DFT results

Within DFT (PBEsol), a Se-on-O substitution (Se$_\text{O}$) (next to 2 Sb and 1 Sc) in ScSbO$_4$ (C2/c) (1 out of 16) is found to have a substitution energy E$_{sub}$ of 4.63 eV.
An As-on-S substitution (As$_\text{S}$) (site 6 of 7) in MgCd$_2$Zn$_4$S$_7$ (magnesium cadmium zinc sulfide) (Cm) (1 out of 14) was studied in HSE06 hybrid DFT, where its substitution energy E$_{sub}$ equals 2.91 eV.